First-principles data

Formula, Case, Method, Remark, Transition level below conduction band (0/-2) [eV]
oxygen interstitial in melt-quenched amorphous InGaZnO4 (270 K/ps), "at a site where it rests at charge 0 as a peroxide ion, with O bonded to Zn at 1.91 Å, Ga at 2.05 Å, and O bonded to Ga at 1.98 Å, Zn at 1.99 Å", r2SCAN, "a learned potential made the glass; not checked against measurements, and a related check on crystals missed; the RPA puts such levels lower in energy; one site in one model", 0.87